Compound; Symmetry; Theory; Result
VPd2Au; P4/mmm; r²SCAN; net moment 0.0 μB per atom
BaAgPuO5; C2/c; r2SCAN+U; net moment 0.0 μB per atom
NaCdPS4; I-4; r2SCAN+rVV10; "nearest neighbours (P–S) 2.05 Å; nearest neighbours (Cd–S) 2.54 Å; nearest neighbours (Na–S) 2.70 Å"
SrSeF6; R-3m; r²SCAN; "field gradient Vzz (Sr) 2.76 ×10²¹ V/m²; field gradient's asymmetry (Sr) 0.00; quadrupole coupling size (Sr) 20.4 MHz; highest NQR line (Sr) 3.40 MHz; field gradient Vzz (Se) 0.34 ×10²¹ V/m²; field gradient's asymmetry (Se) 0.01"